{"compound": "SiHF* dissociation to SiF* + H* at the (211) surface of iridium", "method": "optB88-vdW//rev-vdW-DF2", "remark": "the same calculation in rev-vdW-DF2 missed its lab check; the saddle is mainly another motion than the bond's breaking", "forward barrier E_a,fwd, referenced to the adsorbed reactant [eV]": 0.12}
{"compound": "O vacancy near the amorphous HfO2/amorphous InGa3Zn2O8 interface", "system": "mixed Ga/In/Zn coordination (2/1/1), 1.7 Å inside a-InGa3Zn2O8 from interface 2, E_F at the top of the a-InGa3Zn2O8 valence band, μ set by molecular O2", "method": "HSE06 hybrid DFT", "remark": "one site in one model; includes a wider rearrangement of the stack; not checked against measurements", "formation energy of the 0 charge state [eV]": 3.66}
{"compound": "body-centered cubic molybdenum", "system": "Vac_Mo center, at the lowest point of the migration energy curve", "method": "RPBE", "remark": "the same calculation in PBEsol missed its lab check", "one third of the trace of the isotropic elastic dipole tensor, Tr(P)/3 (positive if the defect expands the lattice) [eV]": -8.7}
{"compound": "amorphous SiO2 with 4.1 OH per nm²", "system": "reaction O-H* + Ru(EtCp)(NC4H4) → O-Ru(EtCp)* + pyrrole (Ru(EtCp)(NC4H4) = (ethylcyclopentadienyl)(pyrrolyl)ruthenium) at a full inhibitor layer of acetic acid (bound by AcOH + OH* → C2H3O2* + H2O; 3.4 per nm²), less one molecule per cell,, 1.45 nm² cell", "method": "rev-vdW-DF2//r2SCAN+rVV10", "remark": "not checked against measurements; one patch of a glass that a learned potential made; the slab has a lower form", "saddle-point energy relative to the isolated reactants [eV]": 0.32, "E_a from the adsorbed state [eV]": 1.35, "TS energy on the inhibited surface relative to that on the uninhibited surface, each at its best site [eV]": 0.74, "reaction energy from the separated reactants to the adsorbed products [eV]": 0.14, "reaction energy between isolated reactants and isolated products [eV]": 0.69}
{"compound": "dissociative attachment process e + HfF4(AsH3) → F⁻ + HfF3(AsH3) in the gas phase", "method": "ωB97M-V//ωB97X-D3(BJ)", "remark": "not checked against measurements", "0 K thermochemical threshold energy [eV]": 3.68}
{"compound": "indium gallium zinc oxide", "space_group": "#160", "system": "Pt_Zn center, best-case growth conditions for incorporation, μ_Pt = 0 eV and μ_Zn = -2.03 eV with the elemental standard states as zero", "method": "r2SCAN with HSE06 band edges", "remark": "the defect may not keep this charge in a larger cell; an unsure finite-size correction; not checked against measurements", "formation energy (charge +4, Fermi level at VBM) [eV]": -1.31}
{"compound": "transfer of one hydrogen atom from N2H4* to the surface, leaving NH2NH*, on Ru(0001) initially covered with 1.9 Cp rings/nm²", "system": "surface cell area 1.59 nm²", "method": "harmonic transition-state theory on RPBE//rev-vdW-DF2", "log10 of the forward rate constant in s⁻¹ at 200 °C": 7.9, "log10 of the forward rate constant in s⁻¹ at 300 °C": 8.9, "log10 of the forward rate constant in s⁻¹ at 400 °C": 9.6, "log10 of the reverse rate constant in s⁻¹ at 300 °C, per site at unit coverages": 1.5}
{"compound": "the gas-phase dissociative ionization e⁻ + MoO2Cl2 → MoOCl2 + O⁺ + 2 e⁻", "method": "ωB97M-V//ωB97X-D3(BJ)", "remark": "not checked against measurements", "0 K thermochemical threshold energy [eV]": 19.53}
{"compound": "monoclinic hafnium oxide", "space_group": "#14", "system": "Fe_i center, charge 0, spin 1, about C1 symmetry, nucleus: O with 3 Hf at 2.06 to 2.11 Å, 2.41 Å from the atom with the most spin", "method": "r2SCAN on HSE06 geometries", "¹⁷O quadrupolar coupling constant C_Q [MHz]": -1.10, "integrated spin magnetization in the atom's Voronoi volume [electrons]": 0.026}
{"compound": "reaction Ti(CH3CH(CH3)O)2(NH)* → Ti(CH3CH(CH3)O)(NH)* + CH3CH(CH3)O* on N/Ti-terminated TiN(100)", "method": "harmonic transition-state theory on optB88-vdW//rev-vdW-DF2", "remark": "the same calculation in rev-vdW-DF2 missed its lab check on barriers", "log10 of the forward rate constant in s⁻¹ at 200 °C": -5.0, "log10 of the forward rate constant in s⁻¹ at 300 °C": -1.9, "log10 of the forward rate constant in s⁻¹ at 400 °C": 0.2, "log10 of the reverse rate constant in s⁻¹ at 300 °C, per site at unit coverages": 7.6}
{"compound": "initially bare W(110), after adsorbing 3.5 Cl per nm²", "system": "removal of one surface atom as W(g), 0.85 nm² cell", "method": "rev-vdW-DF2//r2SCAN+rVV10", "remark": "not checked against measurements; an upper bound", "energy required for removal at the least strongly held site found, any ligands being taken from the surface [eV]": 9.76}
{"compound": "Si2N2O", "space_group": "Cmc21", "system": "Mn migration by the interstitial mechanism, path: the lowest for long-range travel along one line, charge +2", "method": "DFT (PBEsol)", "remark": "the supercell may bias an open shell's anisotropy; not checked against measurements", "minimum eigenvalue of ΔP_ij = P_ij(saddle) − ⟨P_ij(ground state)⟩, averaged over orientations, P being the elastic dipole tensor (positive for expansion) [eV]": 2.4, "middle eigenvalue of ΔP = P_saddle − ⟨P_ground state⟩, with ⟨ ⟩ the average over orientations (positive for lattice expansion) [eV]": 5.8, "largest principal value of the saddle-point elastic dipole tensor relative to the orientationally averaged ground-state dipole tensor (positive for lattice expansion) [eV]": 12.1}
{"compound": "F⁻-induced scission of the Sn–O bond of Sn(OH)3-OSi(OH)3 (a model cluster for Sn silicate) in water", "system": "extra explicit waters: 3, etchant: 1 M, path: new group binds to the metal first", "method": "r2SCAN-D4/SMD//B3LYP-D4", "remark": "this method missed its lab check; the change with temperature is unreliable; the metal has fewer neighbors than in many solids, so may react far more easily than its film; the metal may hold too few waters; ωB97M-V's barriers on metals are below measured ones; forms with a further bridge, which can be much lower, were left out", "log10 of the per-bond transition state theory rate in s⁻¹ at 80 °C in 1 M etchant": 7.9}
{"compound": "reaction CHCHCCHCH* → CHCHC* + C2H2* on Si-terminated PtSi(011) (axes b < a < c)", "method": "harmonic transition-state theory on rev-vdW-DF2", "remark": "this method missed its lab check on barriers; a lower minimum than the products' lies just after the saddle", "log10 of the reverse rate constant in s⁻¹ at 300 °C, per site at unit coverages": 1.2}
{"compound": "an isolated pair of neutral Ti and Bi atoms", "system": "lowest electronic state found", "method": "scalar-relativistic r2SCAN", "energy of the next electron configuration found above the lowest at 2.2 Å separation [eV]": 0.22, "energy of the next electron configuration found above the lowest at 2.4 Å separation [eV]": 0.19}
{"compound": "a single C adatom on bare AlN(10-10)", "method": "r2SCAN+rVV10", "remark": "this method missed its lab check on barriers", "hopping barrier along the easiest diffusion direction [eV]": 2.279, "activation energy for adatom hopping in the second easiest direction [eV]": 2.707}
{"compound": "interstitial H in amorphous In-Ga-O with an In/Ga atomic ratio of 1/2", "system": "model 2 (180 atoms/cell), Fermi level at E_C, reservoir ½H2", "method": "HISS", "remark": "a learned potential made the glass; not checked against measurements", "formation energy of the energetically most favourable site, charge +1 [eV]": -0.52, "formation energy E_f at the most favorable site for charge -1, with the -1 state restricted to the hydride [eV]": 0.34, "formation energy of the charge -1 defect at its most stable site as an OH group with two electrons trapped alongside [eV]": -0.55}
{"compound": "bare Cu(100)", "system": "ordered monolayer of the phosphonic acid C2H7O3P (R-PO(OH)2 → RPO3H* + ½ H2, R = ethyl)", "method": "r2SCAN+rVV10 on rev-vdW-DF2 geometries", "remark": "not checked against measurements; a small difference, which magnifies errors; at one density or more, a proton has passed between the heads, so the equation gives their average form", "reaction energy per additional molecule as coverage goes from 4.51 to 5.26 nm⁻² (negative if favourable) [eV]": -2.0}
{"compound": "am-Al2O3 with a surface OH concentration of 7.2 per nm²", "system": "O atom (bonded to C and Hf; accepting an H bond from O; one of 2 alike) of intact adsorbed Hf(OMe)4, areal coverage of 0.90 per square nanometer", "method": "r2SCAN ΔSCF on r2SCAN+rVV10 geometries", "remark": "not checked against measurements; one small patch, and a learned potential made the glass; the surface is metastable, as it has a lower form; partly dissociated, with a bond stretched by over 18%; a bond of the surface opens", "O 1s core-electron binding energy shift (ΔCEBE) relative to O bonded to both C and Hf in gas-phase tetramethoxyhafnium [eV]": -1.09, "initial-state part of the O 1s shift (relative to O bonded to C and Hf in gaseous Hf(OMe)4) [eV]": -0.14, "final-state (screening) part of the O 1s shift (relative to O bonded to C and Hf in gaseous Hf(OMe)4) [eV]": -0.95}
{"compound": "gas-phase reaction ZnMe(NEtMe) → ZnHMe + MeN=CHMe", "method": "ωB97M(2)//PBE0-D3(BJ)", "remark": "not checked against measurements", "reaction enthalpy at 298 K [kJ/mol]": 93.3}
{"compound": "cubic Sc2O3", "space_group": "Ia-3", "system": "H on O's site", "method": "r2SCAN with HSE06 band edges", "remark": "this method missed its lab check on levels", "ZPL position for hole capture by a center of charge 0 [eV]": 4.91, "lattice reorganization energy λ (h⁺ capture, initial q = 0) [eV]": 0.74, "average phonon energy ⟨ħω⟩ for hole trapping at a defect of charge 0 [meV]": 66, "lower-bound estimate of the Huang–Rhys parameter S for hole trapping in charge state 0": 11.3, "classical barrier for nonradiative hole capture in charge state 0 [eV]": 5.83, "full width at half maximum of the emission band at 300 K for hole capture at charge 0 [eV]": 0.56}
{"compound": "CCN(ads) on Al-terminated CuAl2(001), θ phase", "method": "rev-vdW-DF2", "minimum adsorbate–surface C–Al distance [Å]": 2.06, "minimum adsorbate–surface N–Al distance [Å]": 1.93, "d(C–C) in the adsorbate [Å]": 1.35, "adsorbate C–N bond length [Å]": 1.22}
{"compound": "dissociation of adsorbed CH2NH into adsorbed CH2 and NH on Si-terminated C49 TiSi2(021) (lattice parameters a < c < b)", "method": "harmonic transition-state theory on optB88-vdW//rev-vdW-DF2", "remark": "the same calculation in rev-vdW-DF2 missed its lab check on barriers; the surface itself rearranges", "log10 of the forward rate constant in s⁻¹ at 200 °C": 5.6, "log10 of the forward rate constant in s⁻¹ at 300 °C": 7.0, "log10 of the forward rate constant in s⁻¹ at 400 °C": 8.0}
{"compound": "the reaction Rh(cod)(Cp)* → Rh(cyclo[CCHCHCHCH])(cod)* + H* on Rh(111) precovered with 3.8 NH per nm²", "system": "1.57 nm² cell, cod: 1,5-cyclooctadiene", "method": "rev-vdW-DF2", "remark": "this method missed its lab check on clean surfaces' barriers; any barrier to entering the layer is left out", "E_TS relative to the gas-phase reactant [eV]": -0.74}
{"compound": "Al_In-H complex near the a-HfO2/a-In3GaZn2O8 interface", "system": "a-In3GaZn2O8 side of interface 1, d = 1.5 Å", "method": "HSE06 hybrid DFT", "remark": "one site in one model; includes a wider rearrangement of the stack; the passivant doesn't stay bonded at the defect; not checked against measurements", "E_b(H) referenced to H interstitial 6.3 Å inside a-In3GaZn2O8, bound > 0, E_F = E_V of a-In3GaZn2O8 [eV]": -0.88}
{"compound": "NH2/NH-terminated amorphous Si3N4 (4.3 NH2/nm², 4.3 NH/nm²)", "system": "tetrakis(tert-butoxo)hafnium adsorbed on a full inhibitor layer of acetylacetone (enol) (bound by Hacac + NH2* → C5H7O2* + NH3; 3.4 per nm²), less one molecule per cell,, surface cell area 1.16 nm², p = 10 Pa", "method": "transition-state theory on r2SCAN+rVV10", "remark": "not checked against measurements; crowded by its periodic images; one patch of a glass that a learned potential made; the slab has a lower form; with estimated vibrations", "log10 θ_eq of the intact molecule at 250 °C, neglecting reactions": -6.1}
{"compound": "amorphous 5:1:6 indium-gallium-zinc oxide", "system": "O atom (bonded to 2 In and 1 Zn at 1.98 to 2.08 Å), melt-quench model no. 3, without defects", "method": "LAK on r2SCAN geometries", "remark": "such values missed their lab check; a learned potential made the glass", "NQCC C_Q for ¹⁷O [MHz]": 4.81}
{"compound": "reaction Mo((CH3)3CN)(N(CH3)2)2* → Mo(N(CH3)2)2* + (CH3)3CN* on Si-terminated Mo3Si(110)", "method": "r2SCAN+rVV10//rev-vdW-DF2", "remark": "the same calculation in rev-vdW-DF2 missed its lab check", "forward barrier E_a,fwd, referenced to the adsorbed reactant [eV]": 0.80}
{"compound": "SiHCl* → SiCl* + H* on the Ni/Si-terminated NiSi(010) surface (lattice parameters b < a < c)", "method": "harmonic transition-state theory on r2SCAN+rVV10//rev-vdW-DF2", "remark": "the same calculation in rev-vdW-DF2 missed its lab check on barriers; the saddle has no imaginary mode on a rigid slab", "log10 of the forward rate constant in s⁻¹ at 200 °C": 8.6, "log10 of the forward rate constant in s⁻¹ at 300 °C": 9.3, "log10 of the forward rate constant in s⁻¹ at 400 °C": 9.9, "log10 of the reverse rate constant in s⁻¹ at 300 °C, per site at unit coverages": 6.8}
{"compound": "RhCl2(ads) → RhCl(ads) + Cl(ads) on RhAl(110) with mixed Al/Rh termination", "method": "rev-vdW-DF2", "d_TS(Rh-Cl), breaking bond [Å]": 2.99, "ν‡ (magnitude of the imaginary frequency, fixed slab) [cm⁻¹]": 68, "net charge on the adsorbate at the saddle point (Bader partitioning) [e]": -1.77, "zero-point energy correction to the forward activation energy [eV]": -0.02}
{"compound": "unsupported 8-cation-layer ZrO2 (-101) slab cleaved from the monoclinic P21/c phase", "system": "3 O_ads (peroxide)/35 Å² on each face", "method": "r2SCAN+rVV10", "remark": "not checked against measurements", "cation layer 1–2 spacing (surface layer = 1, avg. of both sides) [Å]": 2.066, "cation layer 2–3 spacing (surface layer = 1, avg. of both sides) [Å]": 2.000, "cation layer 3–4 spacing (surface layer = 1, avg. of both sides) [Å]": 1.989, "cation layer 4–5 spacing (surface layer = 1, avg. of both sides) [Å]": 1.993}
{"compound": "CH3NCCH2 on the Si-terminated (111) surface of NiSi2", "method": "detailed balance with unit sticking on RPBE//rev-vdW-DF2", "remark": "the same calculation in rev-vdW-DF2 missed its lab check on binding energies", "log₁₀ of the desorption rate coefficient in s⁻¹ at 200 °C": 7.9, "log₁₀ of the desorption rate coefficient in s⁻¹ at 300 °C": 9.8, "log₁₀ of the desorption rate coefficient in s⁻¹ at 400 °C": 11.1}